Calculated properties

Task: estimate the r²SCAN result for RuLi3O4 (space group P2/c, monoclinic).
Answer: shear modulus of elasticity 65 GPa and Young's modulus 160 GPa

Task: estimate the r²SCAN result for MnNbB (space group P-62m, hexagonal).
Answer: shear modulus of elasticity 196 GPa and Young's modulus 479 GPa